an O vacancy with added N near the interface of amorphous Al2O3 on bixbyite In2O3(001), 5.2 Å into the amorphous Al2O3 from interface 1 | HISS (remark: one site in one model; the passivant doesn't stay bonded at the defect; includes a wider rearrangement of the stack; the same calculation in HSE06 missed its lab check) | transition level above valence band of bixbyite In2O3 (+4/+3): 1.98 eV